Relaxed structures from a DFT study of an O vacancy near the interface of orthorhombic HfO2(100) on amorphous Al2O3

They can include metastable forms and reference structures, such as a clean host or a free molecule. Learned potentials proposed many of the starting structures, and made any amorphous part.

A periodic cell (Al54Hf50O180), relaxed in r2SCAN:
284
Lattice="11.2608 0 0 0.0512 11.2991 0 0 0 24.4026" pbc="T T T"
O 7.088 3.967 0.044
O 6.253 1.549 0.121
O 1.403 3.448 0.139
O 3.646 8.218 0.096
O 4.52 10.763 0.127
O 4.675 4.508 0.222
O 8.574 6.123 0.199
O 10.16 10.133 0.368
O 8.97 2.211 0.469
O 11.1 6.391 0.545
O 7.439 9.003 0.512
O 1.88 10.98 0.509
Hf 4.135 6.396 1.01
Hf 6.477 10.965 0.952
Hf 1.929 1.716 1.118
Hf 8.841 4.274 1.14
Hf 11.017 8.293 1.108
Hf 1.104 5.075 1.414
Hf 5.556 3.007 1.452
Hf 7.483 7.232 1.472
Hf 3.295 9.723 1.508
Hf 9.894 0.669 1.555
O 3.784 1.817 1.809
O 1.517 8.544 1.99
O 8.199 11.031 2.04
O 10.625 4.021 2.05
O 5.886 6.175 2.203
O 9.499 7.928 2.405
O 0.486 1.169 2.485
O 7.328 3.416 2.534
O 2.848 5.646 2.48
O 5.147 10.17 2.489
O 6.051 1.233 2.716
O 1.671 3.398 2.75
O 3.864 7.994 2.716
O 8.343 5.688 2.778
O 10.561 10.3 2.863
O 0.434 6.311 3.149
O 9.423 1.812 3.234
O 4.908 3.93 3.215
O 7.143 8.474 3.197
O 2.686 10.875 3.154
Hf 4.368 0.653 3.732
Hf 2.113 7.42 3.745
Hf 8.82 9.649 3.702
Hf 11.142 2.919 3.764
Hf 6.594 5.126 3.829
Hf 7.566 1.834 4.052
Hf 3.1 4.092 4.093
Hf 9.866 6.367 4.059
Hf 5.344 8.622 4.094
Hf 0.829 10.877 4.095
O 3.186 2.022 4.62
O 0.956 8.826 4.628
O 7.716 11.067 4.647
O 9.98 4.331 4.656
O 5.437 6.574 4.688
O 0.168 1.313 5.117
O 2.432 5.837 5.095
O 9.205 8.101 5.084
O 4.694 10.377 5.12
O 6.93 3.544 5.156
O 5.796 1.307 5.355
O 1.326 3.56 5.373
O 8.074 5.827 5.356
O 3.557 8.108 5.355
O 10.345 10.349 5.415
O 8.804 2.032 5.837
O 4.327 4.288 5.843
O 11.082 6.564 5.821
O 6.58 8.828 5.844
O 2.088 11.061 5.848
Hf 1.957 1.803 6.382
Hf 8.721 4.086 6.383
Hf 4.218 6.357 6.38
Hf 10.977 8.613 6.379
Hf 6.498 10.876 6.381
Hf 9.954 0.629 6.711
Hf 5.491 2.873 6.724
Hf 0.971 5.138 6.701
Hf 7.748 7.401 6.701
Hf 3.268 9.668 6.725
O 6.062 6.23 7.243
O 3.78 1.7 7.284
O 10.545 3.964 7.285
O 1.541 8.545 7.278
O 8.298 10.775 7.306
O 0.482 1.121 7.72
O 7.259 3.41 7.749
O 2.743 5.651 7.686
O 9.517 7.932 7.747
O 5.061 10.171 7.793
O 6.143 1.146 8.005
O 1.623 3.378 8.016
O 8.434 5.65 7.961
O 3.906 7.921 7.97
O 10.633 10.163 8
O 9.388 1.751 8.486
O 4.905 3.959 8.482
O 0.4 6.256 8.451
O 7.173 8.468 8.47
O 2.709 10.75 8.504
Hf 4.388 0.583 9.019
Hf 11.082 2.857 9.017
Hf 6.61 5.143 8.985
Hf 2.13 7.364 8.976
Hf 8.841 9.681 9.047
Hf 3.099 4.003 9.337
Hf 9.856 6.369 9.33
Hf 0.842 10.775 9.279
Hf 7.584 1.846 9.401
Hf 5.378 8.551 9.382
O 5.35 6.504 9.809
O 3.181 1.955 9.901
O 0.933 8.759 9.897
O 10.025 4.334 9.978
O 7.692 11.114 9.955
O 2.437 5.727 10.213
O 0.188 1.197 10.28
O 6.964 3.578 10.348
O 9.263 8.094 10.392
O 8.026 5.861 10.514
O 4.724 10.314 10.494
O 3.509 8.043 10.629
O 10.269 10.39 10.596
O 5.717 1.339 10.668
O 1.302 3.468 10.685
O 6.724 8.857 11.017
O 8.836 2.021 11.161
O 4.329 4.235 11.197
O 11.062 6.585 11.18
O 2.088 10.878 11.18
Hf 1.876 1.559 11.482
Hf 8.595 4.149 11.624
Hf 4.083 6.266 11.592
Hf 11.015 8.715 11.615
Hf 6.495 10.829 11.67
Hf 0.793 5.028 11.876
Hf 7.843 7.39 11.93
Hf 9.974 0.61 12.138
Hf 3.389 9.522 12.085
Hf 5.338 2.751 12.158
O 5.885 6.778 12.325
O 10.402 4.077 12.635
O 3.419 1.959 12.694
O 2.36 5.895 12.702
O 8.388 10.636 12.672
O 1.492 8.502 12.753
O 0.41 1.617 12.901
O 7.095 3.395 12.946
O 8.316 5.688 13.069
O 9.638 8.062 13.086
O 11.05 10.305 13.083
O 6.103 0.94 13.168
O 5.201 9.794 13.181
O 3.803 7.691 13.384
O 7.359 8.209 13.821
O 9.401 1.922 13.895
Al 10.933 2.94 13.923
O 1.367 3.851 13.873
Al 5.603 7.755 13.868
O 2.851 10.415 13.873
Al 2.099 7.137 14.006
Al 8.638 9.473 14.046
Al 2.894 2.877 14.119
O 4.41 3.782 14.082
Al 1.182 9.88 14.153
Al 7.89 2.689 14.332
O 0.306 6.334 14.411
Al 7.647 5.695 14.698
Al 10.131 7.317 14.681
Al 6.364 0.314 14.784
O 5.901 6.048 14.772
Al 4.188 9.921 14.982
Al 4.439 5.142 15.16
O 7.745 10.5 15.245
O 2.733 5.801 15.318
O 1.573 8.395 15.253
O 8.058 4.106 15.39
Al 0.965 4.939 15.367
O 9.984 9.004 15.37
O 6.978 1.773 15.473
O 2.369 2.066 15.481
O 5.213 8.477 15.466
O 10.768 3.836 15.56
O 0.755 10.935 15.599
O 8.888 6.557 15.696
O 5.055 11.277 15.793
Al 1.697 0.873 16.449
O 3.195 9.94 16.504
Al 10.953 9.922 16.549
Al 9.333 3.951 16.628
O 4.389 4.842 16.912
Al 2.186 8.619 16.914
Al 8.153 10.246 16.942
Al 6.063 8.087 16.969
Al 7.299 1.927 17.169
O 9.043 2.291 17.241
O 1.129 5.224 17.196
O 7.811 8.566 17.297
O 6.606 6.395 17.376
O 9.762 10.85 17.436
Al 2.891 5.654 17.462
Al 4.34 10.947 17.48
Al 8.506 6.83 17.569
O 0.499 1.42 17.661
O 3.075 7.375 17.727
O 7.247 0.255 17.792
O 2.84 0.706 17.817
Al 5.894 4.787 17.837
O 0.686 9.125 17.777
O 6.403 3.159 17.851
O 5.334 9.374 17.893
O 8.967 5.053 17.964
Al 10.115 1.2 18.151
O 10.216 7.155 18.276
Al 0.155 5.831 18.562
O 5.013 0.126 19.113
Al 1.652 1.164 19.091
O 3.099 5.373 19.277
Al 11.288 8.304 19.289
O 1.181 6.964 19.433
Al 6.909 0.046 19.533
O 5.778 4.871 19.594
Al 4.962 9.295 19.598
O 10.129 2.121 19.712
O 1.638 2.909 19.666
O 7.806 6.76 19.695
Al 2.999 7.297 19.735
O 3.169 9.254 19.74
O 10.761 4.764 19.814
O 4.896 7.522 19.825
O 0.505 11.198 19.85
Al 8.967 5.156 19.977
O 8.736 0.144 20.1
Al 3.022 3.913 20.21
O 6.771 1.625 20.316
O 4.401 2.832 20.323
O 8.066 3.714 20.327
Al 6.113 6.399 20.258
O 9.772 8.832 20.275
Al 0.057 3.211 20.379
O 6.474 9.885 20.429
O 2.704 0.64 20.465
Al 4.399 1.084 20.454
Al 6.224 3.359 20.468
Al 8.555 1.975 20.618
Al 10.257 10.582 20.648
Al 2.028 10.29 20.657
O 0.848 8.941 20.859
Al 8.631 7.672 21.011
O 9.199 6.104 21.595
O 2.894 7.253 21.788
O 2.439 4.35 21.883
O 4.971 0.321 21.967
O 6.04 6.192 21.992
O 0.222 2.764 22.08
Al 6.191 10.214 22.189
O 6.211 3.476 22.278
Al 0.038 8.325 22.319
O 7.698 8.45 22.27
O 10.594 10.409 22.348
O 8.737 2.055 22.378
O 0.335 6.512 22.385
O 2.719 10.218 22.354
Al 1.977 5.953 22.571
Al 1.795 3.011 22.879
Al 6.057 7.811 22.867
Al 2.809 8.576 22.996
Al 3.648 0.181 23.148
Al 9.992 6.067 23.325
O 7.465 10.835 23.312
O 2.769 1.668 23.394
Al 7.306 2.468 23.404
Al 10.167 2.51 23.397
Al 5.993 4.947 23.373
O 9.882 8.056 23.41
Al 8.663 9.448 23.608
O 9.978 4.263 23.727
O 1.074 8.866 23.667
Al 0.393 10.716 23.796
O 11.174 1.165 24.204
O 2.394 5.905 24.292
O 5.947 6.764 24.295

A periodic cell (Al54Hf50O180, charge +1, net moment 1 μB), relaxed in r2SCAN:
284
Lattice="11.2608 0 0 0.0512 11.2991 0 0 0 24.4026" pbc="T T T"
O 6.297 1.383 0.134
O 1.363 3.433 0.131
O 3.604 8.17 0.09
O 4.516 10.665 0.061
O 4.549 4.246 0.306
O 10.122 10.146 0.339
O 6.793 8.661 0.356
O 10.877 6.486 0.51
O 9.011 2.205 0.553
O 1.867 10.968 0.563
Hf 6.447 10.76 0.921
Hf 4.093 6.348 1.028
Hf 1.894 1.713 1.13
Hf 8.747 4.222 1.124
Hf 11.075 8.372 1.225
Hf 1.005 5.078 1.414
Hf 5.522 2.872 1.46
Hf 3.283 9.68 1.468
Hf 9.876 0.646 1.585
Hf 7.584 7.383 1.662
O 3.759 1.713 1.837
O 10.546 4.002 2.042
O 1.568 8.509 2.028
O 8.191 10.849 1.973
O 5.975 6.22 2.063
O 9.437 7.972 2.43
O 0.468 1.142 2.513
O 7.313 3.388 2.521
O 2.755 5.607 2.512
O 5.114 10.138 2.48
O 1.61 3.388 2.728
O 8.376 5.661 2.705
O 3.869 7.929 2.707
O 6.043 1.189 2.776
O 10.616 10.213 2.817
O 0.368 6.371 3.081
O 4.891 3.942 3.177
O 2.681 10.799 3.177
O 9.382 1.72 3.262
O 7.132 8.552 3.262
Hf 4.338 0.614 3.745
Hf 11.111 2.881 3.774
Hf 6.569 5.1 3.774
Hf 2.124 7.384 3.768
Hf 8.862 9.681 3.774
Hf 7.522 1.826 4.098
Hf 3.071 4.069 4.084
Hf 9.854 6.331 4.095
Hf 5.294 8.612 4.114
Hf 0.852 10.851 4.114
O 3.157 2.001 4.604
O 9.958 4.31 4.648
O 5.405 6.533 4.626
O 0.943 8.797 4.636
O 7.707 11.07 4.663
O 0.15 1.29 5.127
O 6.896 3.553 5.146
O 2.4 5.806 5.103
O 9.194 8.081 5.095
O 4.675 10.352 5.136
O 8.05 5.818 5.318
O 5.779 1.288 5.385
O 1.3 3.538 5.362
O 3.546 8.079 5.354
O 10.32 10.333 5.393
O 4.295 4.26 5.83
O 11.072 6.535 5.812
O 8.785 2.032 5.852
O 6.548 8.798 5.854
O 2.075 11.042 5.858
Hf 1.942 1.792 6.393
Hf 8.696 4.081 6.392
Hf 4.213 6.322 6.382
Hf 10.97 8.595 6.391
Hf 6.483 10.855 6.408
Hf 9.939 0.622 6.725
Hf 5.467 2.861 6.74
Hf 0.965 5.112 6.719
Hf 7.737 7.386 6.709
Hf 3.257 9.647 6.751
O 6.054 6.201 7.22
O 3.763 1.687 7.288
O 10.526 3.948 7.281
O 1.534 8.521 7.278
O 8.291 10.755 7.305
O 0.472 1.11 7.725
O 7.246 3.396 7.747
O 2.743 5.634 7.688
O 9.515 7.914 7.75
O 5.051 10.155 7.804
O 6.128 1.133 8.02
O 1.609 3.37 8.017
O 8.423 5.641 7.951
O 3.901 7.904 7.968
O 10.628 10.151 7.992
O 0.396 6.24 8.448
O 9.379 1.732 8.488
O 4.894 3.95 8.482
O 7.169 8.45 8.465
O 2.699 10.733 8.506
Hf 4.379 0.568 9.04
Hf 11.07 2.845 9.029
Hf 6.606 5.128 8.993
Hf 2.128 7.348 8.986
Hf 8.835 9.667 9.061
Hf 9.854 6.357 9.34
Hf 0.831 10.766 9.292
Hf 7.576 1.832 9.416
Hf 3.092 3.988 9.353
Hf 5.377 8.537 9.394
O 5.347 6.489 9.802
O 3.171 1.943 9.907
O 0.932 8.748 9.898
O 10.014 4.323 9.973
O 7.688 11.102 9.957
O 2.432 5.715 10.22
O 0.183 1.192 10.288
O 6.961 3.571 10.349
O 9.267 8.084 10.399
O 8.025 5.854 10.512
O 4.722 10.301 10.494
O 3.511 8.028 10.627
O 10.271 10.38 10.599
O 5.712 1.327 10.686
O 1.296 3.46 10.693
O 6.734 8.849 11.008
O 8.834 2.013 11.162
O 4.328 4.221 11.197
O 11.064 6.573 11.179
O 2.084 10.873 11.179
Hf 1.868 1.551 11.5
Hf 8.591 4.144 11.635
Hf 4.086 6.254 11.599
Hf 11.02 8.707 11.628
Hf 6.493 10.818 11.688
Hf 0.798 5.022 11.889
Hf 7.853 7.384 11.94
Hf 3.385 9.51 12.086
Hf 9.969 0.606 12.151
Hf 5.336 2.744 12.179
O 5.89 6.777 12.316
O 10.402 4.074 12.637
O 3.416 1.953 12.705
O 2.369 5.882 12.713
O 8.395 10.623 12.669
O 1.497 8.495 12.757
O 0.403 1.614 12.914
O 7.095 3.389 12.949
O 8.314 5.684 13.072
O 9.655 8.054 13.107
O 11.059 10.304 13.089
O 6.119 0.933 13.19
O 5.2 9.783 13.158
O 3.808 7.682 13.383
O 7.368 8.21 13.822
O 9.389 1.927 13.906
Al 10.926 2.942 13.933
O 1.371 3.841 13.886
Al 5.609 7.749 13.861
O 2.861 10.413 13.871
Al 2.109 7.13 14.015
Al 2.904 2.879 14.133
O 4.425 3.781 14.079
Al 8.654 9.473 14.053
Al 1.193 9.884 14.164
Al 7.883 2.703 14.352
O 0.328 6.331 14.424
Al 7.666 5.722 14.715
Al 10.16 7.325 14.716
Al 6.387 0.335 14.816
O 5.914 6.058 14.769
Al 4.203 9.919 14.976
Al 4.473 5.132 15.172
O 7.779 10.527 15.245
O 2.76 5.787 15.339
O 1.585 8.391 15.26
O 8.051 4.125 15.397
Al 0.978 4.932 15.382
O 5.234 8.483 15.449
O 10.008 9.023 15.385
O 6.952 1.815 15.508
O 2.418 2.083 15.517
O 10.77 3.848 15.566
O 0.787 10.955 15.607
O 8.915 6.558 15.717
O 5.074 11.263 15.799
Al 1.733 0.885 16.473
O 3.211 9.924 16.499
Al 9.334 3.997 16.625
Al 10.988 9.942 16.557
O 4.437 4.836 16.927
Al 6.11 8.088 16.935
Al 2.211 8.602 16.92
Al 8.204 10.265 16.94
Al 7.304 1.966 17.202
O 9.053 2.33 17.226
O 1.159 5.21 17.212
O 7.841 8.589 17.29
Al 2.921 5.631 17.448
O 6.633 6.412 17.374
O 9.807 10.893 17.438
Al 4.362 10.919 17.478
Al 8.517 6.843 17.647
O 0.554 1.454 17.691
O 7.286 0.273 17.781
O 2.869 0.674 17.841
O 3.089 7.353 17.757
O 0.718 9.133 17.78
Al 5.923 4.831 17.894
O 5.314 9.311 17.879
O 6.436 3.183 17.973
O 8.943 5.043 17.988
Al 10.153 1.262 18.1
O 10.278 7.121 18.242
Al 0.214 5.825 18.594
O 5.049 0.09 19.083
Al 1.723 1.135 19.137
O 3.087 5.339 19.279
Al 11.27 8.314 19.255
Al 6.938 0.025 19.507
O 1.19 6.992 19.498
O 5.8 4.939 19.647
Al 4.991 9.226 19.576
O 10.129 2.073 19.723
O 7.924 6.777 19.676
Al 3.042 7.23 19.738
O 1.656 2.857 19.75
O 10.784 4.726 19.795
O 3.197 9.181 19.797
O 0.603 11.197 19.862
Al 8.973 5.141 19.963
O 4.963 7.482 19.975
O 9.733 8.945 20.066
O 8.718 0.131 20.156
O 4.413 2.788 20.227
Al 3.048 3.878 20.218
O 6.75 1.591 20.313
O 6.509 9.84 20.337
Al 0.05 3.176 20.387
Al 6.224 3.347 20.391
O 8.079 3.683 20.375
Al 6.276 6.42 20.416
O 2.8 0.578 20.531
Al 4.514 1.038 20.462
Al 8.546 1.937 20.644
Al 10.319 10.609 20.57
Al 2.072 10.241 20.699
O 0.761 8.999 20.912
Al 8.758 7.756 21.061
O 9.284 6.093 21.547
O 2.962 7.182 21.78
O 2.514 4.314 21.927
O 5.065 0.137 21.953
O 6.556 5.789 22.027
O 7.267 8.271 22.008
O 0.184 2.789 22.116
Al 6.359 9.944 22.096
O 6.006 3.229 22.246
Al 0.234 8.155 22.34
O 10.508 10.8 22.334
O 8.687 2.009 22.432
O 2.746 10.065 22.416
O 0.392 6.405 22.457
Al 2.066 5.918 22.633
O 9.713 8.303 22.664
Al 3.617 8.515 22.766
Al 1.795 2.975 22.881
Al 3.681 0.127 23.081
Al 9.967 5.994 23.241
Al 9.192 9.938 23.226
Al 7.17 2.364 23.328
Al 5.765 4.691 23.315
Al 6.891 7.112 23.276
O 7.565 10.613 23.253
O 2.747 1.594 23.379
Al 10.137 2.495 23.43
O 9.872 4.274 23.751
O 0.77 8.916 23.806
Al 0.456 10.738 23.813
O 5.397 6.42 23.907
O 11.184 1.171 24.269
O 8.284 6.402 24.287
O 7.031 3.868 24.379
O 2.323 5.868 24.369

A periodic cell (Al54Hf50O180), relaxed in r2SCAN:
284
Lattice="11.2608 0 0 0.0512 11.2991 0 0 0 24.4026" pbc="T T T"
O 6.259 1.471 0.113
O 1.329 3.409 0.141
O 3.633 8.179 0.084
O 4.47 10.746 0.106
O 4.584 4.293 0.28
O 10.005 10.047 0.316
O 6.824 8.681 0.376
O 10.916 6.469 0.522
O 9.017 2.25 0.564
O 1.789 10.961 0.554
Hf 6.432 10.832 0.877
Hf 4.096 6.373 1.03
Hf 1.88 1.673 1.113
Hf 8.754 4.265 1.095
Hf 11.054 8.361 1.204
Hf 5.501 2.918 1.44
Hf 1.012 5.069 1.413
Hf 3.246 9.672 1.43
Hf 9.826 0.63 1.547
Hf 7.588 7.37 1.671
O 3.735 1.757 1.838
O 10.538 4.023 2.048
O 1.539 8.509 2.041
O 8.15 10.873 1.993
O 5.968 6.234 2.094
O 0.421 1.155 2.481
O 7.291 3.41 2.506
O 2.754 5.61 2.521
O 9.44 7.957 2.457
O 5.081 10.135 2.481
O 1.595 3.389 2.741
O 8.371 5.661 2.721
O 3.845 7.933 2.711
O 6.027 1.198 2.75
O 10.589 10.225 2.801
O 0.368 6.348 3.106
O 2.649 10.833 3.15
O 9.358 1.72 3.244
O 4.878 3.956 3.189
O 7.125 8.559 3.272
Hf 4.324 0.614 3.711
Hf 11.086 2.882 3.749
Hf 6.558 5.105 3.775
Hf 2.107 7.384 3.763
Hf 8.841 9.688 3.765
Hf 7.504 1.833 4.071
Hf 3.054 4.071 4.079
Hf 9.849 6.337 4.093
Hf 5.277 8.627 4.093
Hf 0.83 10.857 4.088
O 3.151 2 4.607
O 5.396 6.543 4.637
O 0.925 8.805 4.635
O 9.947 4.312 4.654
O 7.695 11.079 4.667
O 0.141 1.29 5.111
O 6.891 3.553 5.145
O 2.392 5.808 5.112
O 9.182 8.087 5.104
O 4.659 10.362 5.131
O 8.04 5.822 5.326
O 5.767 1.295 5.376
O 1.287 3.538 5.368
O 3.531 8.087 5.354
O 10.303 10.339 5.387
O 8.778 2.036 5.843
O 4.287 4.264 5.837
O 11.062 6.542 5.823
O 2.058 11.04 5.85
O 6.534 8.808 5.858
Hf 1.935 1.79 6.376
Hf 8.69 4.082 6.383
Hf 4.206 6.329 6.373
Hf 10.959 8.602 6.383
Hf 6.472 10.861 6.395
Hf 9.928 0.628 6.71
Hf 5.459 2.864 6.729
Hf 0.959 5.114 6.712
Hf 7.726 7.394 6.7
Hf 3.247 9.653 6.739
O 6.044 6.207 7.226
O 3.753 1.689 7.289
O 10.517 3.954 7.286
O 1.524 8.527 7.28
O 8.279 10.762 7.307
O 0.459 1.115 7.715
O 7.237 3.399 7.746
O 2.735 5.637 7.692
O 9.505 7.919 7.753
O 5.04 10.161 7.803
O 6.12 1.137 8.021
O 1.603 3.372 8.019
O 8.415 5.644 7.954
O 3.893 7.91 7.968
O 10.618 10.155 7.989
O 9.37 1.736 8.488
O 4.888 3.951 8.486
O 0.39 6.242 8.454
O 7.162 8.456 8.469
O 2.69 10.741 8.504
Hf 4.371 0.572 9.033
Hf 11.062 2.849 9.021
Hf 6.6 5.13 8.988
Hf 2.121 7.351 8.98
Hf 8.828 9.67 9.054
Hf 3.085 3.993 9.345
Hf 9.845 6.36 9.334
Hf 0.823 10.768 9.283
Hf 7.569 1.834 9.412
Hf 5.368 8.543 9.388
O 5.342 6.493 9.804
O 3.169 1.948 9.91
O 0.927 8.752 9.898
O 10.01 4.325 9.978
O 7.684 11.105 9.961
O 2.43 5.718 10.22
O 0.181 1.193 10.282
O 6.959 3.572 10.35
O 9.262 8.086 10.399
O 8.019 5.855 10.515
O 4.718 10.304 10.496
O 3.505 8.033 10.629
O 10.266 10.383 10.598
O 5.707 1.327 10.692
O 1.291 3.463 10.694
O 6.727 8.85 11.013
O 8.831 2.013 11.165
O 4.326 4.223 11.204
O 11.061 6.576 11.18
O 2.081 10.874 11.181
Hf 1.865 1.553 11.494
Hf 8.588 4.143 11.634
Hf 4.085 6.258 11.594
Hf 11.018 8.708 11.626
Hf 6.49 10.819 11.691
Hf 0.794 5.024 11.887
Hf 7.85 7.386 11.938
Hf 9.965 0.603 12.148
Hf 3.383 9.514 12.088
Hf 5.331 2.745 12.18
O 5.889 6.774 12.318
O 10.4 4.074 12.642
O 3.412 1.941 12.708
O 2.368 5.881 12.709
O 8.394 10.62 12.673
O 1.494 8.492 12.76
O 0.397 1.612 12.909
O 7.091 3.391 12.954
O 8.314 5.683 13.073
O 9.653 8.051 13.104
O 11.059 10.302 13.089
O 6.129 0.935 13.199
O 5.197 9.788 13.163
O 3.81 7.681 13.381
O 7.366 8.211 13.822
O 9.386 1.924 13.909
Al 10.924 2.937 13.933
O 1.373 3.83 13.886
Al 5.61 7.744 13.865
O 2.859 10.406 13.877
Al 2.115 7.124 14.015
Al 2.901 2.858 14.14
O 4.425 3.757 14.085
Al 8.655 9.468 14.058
Al 1.191 9.876 14.169
Al 7.876 2.695 14.354
O 0.332 6.323 14.422
Al 7.671 5.713 14.718
Al 10.163 7.318 14.711
Al 6.387 0.332 14.826
O 5.918 6.047 14.765
Al 4.203 9.917 14.984
Al 4.476 5.121 15.162
O 2.772 5.778 15.321
O 1.594 8.382 15.262
O 7.777 10.52 15.252
O 8.055 4.115 15.404
Al 0.987 4.922 15.377
O 10.018 9.013 15.378
O 6.957 1.809 15.525
O 2.4 2.068 15.525
O 5.236 8.477 15.455
O 10.774 3.838 15.57
O 0.785 10.942 15.614
O 8.918 6.556 15.712
O 5.07 11.265 15.805
Al 1.725 0.87 16.492
O 3.217 9.919 16.507
Al 9.339 3.971 16.633
Al 10.987 9.927 16.566
O 4.451 4.816 16.913
Al 2.223 8.591 16.925
Al 6.105 8.083 16.951
Al 8.19 10.258 16.952
Al 7.303 1.946 17.224
O 1.186 5.194 17.196
O 9.053 2.311 17.258
O 7.846 8.578 17.288
Al 2.943 5.617 17.45
O 6.638 6.404 17.372
O 9.797 10.87 17.437
Al 4.365 10.912 17.496
Al 8.534 6.846 17.648
O 0.538 1.406 17.716
O 3.113 7.337 17.733
O 7.266 0.256 17.796
O 0.731 9.128 17.784
O 2.866 0.664 17.857
Al 5.935 4.821 17.882
O 5.341 9.332 17.886
O 6.429 3.163 17.997
O 8.928 5.04 17.973
Al 10.136 1.222 18.149
O 10.309 7.106 18.232
Al 0.253 5.82 18.577
O 5.048 0.074 19.113
Al 1.705 1.097 19.162
O 3.111 5.317 19.269
Al 0.056 8.301 19.272
Al 6.938 0.001 19.541
O 1.233 6.974 19.479
O 5.823 4.937 19.636
Al 5.009 9.236 19.595
O 10.811 4.695 19.727
O 7.957 6.801 19.671
Al 3.085 7.223 19.744
O 10.151 2.068 19.75
O 1.671 2.834 19.756
O 3.212 9.171 19.77
Al 9.005 5.111 19.922
O 4.993 7.47 19.864
O 0.585 11.164 19.91
O 8.739 0.132 20.089
O 9.781 8.901 20.079
O 4.431 2.777 20.195
Al 3.064 3.858 20.216
O 6.772 1.58 20.328
Al 6.241 3.332 20.332
O 8.092 3.669 20.321
Al 6.298 6.435 20.34
Al 0.07 3.176 20.391
O 6.508 9.827 20.401
O 2.786 0.558 20.539
Al 4.491 1.039 20.473
Al 8.56 1.934 20.642
Al 10.289 10.57 20.588
Al 2.108 10.197 20.738
O 0.821 8.946 20.926
Al 8.877 7.682 21.078
O 9.354 6.005 21.49
O 3.08 7.168 21.774
O 2.568 4.282 21.93
O 5.044 0.253 21.983
O 6.587 6.051 22.01
O 0.181 2.81 22.12
O 6.049 3.377 22.188
O 7.691 8.526 22.195
Al 6.217 9.95 22.174
O 10.342 10.63 22.343
O 8.671 2.042 22.425
O 0.515 6.335 22.445
Al 0.399 8.091 22.378
O 2.814 10.014 22.411
Al 2.188 5.905 22.631
Al 3.916 8.524 22.725
O 9.912 8.05 22.753
Al 1.786 2.984 22.889
Al 3.646 0.125 23.073
Al 10.018 6.069 23.21
Al 8.986 9.676 23.184
Al 7.137 2.42 23.284
Al 5.849 4.812 23.297
Al 6.846 7.353 23.303
O 2.705 1.587 23.387
Al 10.116 2.526 23.43
O 7.456 10.689 23.357
O 9.877 4.32 23.742
O 0.808 8.925 23.841
Al 0.311 10.684 23.799
O 5.448 6.465 23.955
O 11.098 1.121 24.212
O 7.058 3.916 24.346
O 8.272 6.453 24.307
O 2.364 5.842 24.379
